Computed values

We ran r²SCAN on Rh₂MgCa₈ (C2/m, #12) and found that its ε′(633 nm) is -6.4 and its dielectric loss factor ε″ at 633 nm wavelength is 9.8. We ran r²SCAN on PuAc₃Cs₃O₈ (R-3m, #166) and found that its size of the spin moment per plutonium atom with spin-orbit interaction included is 3.40 μB.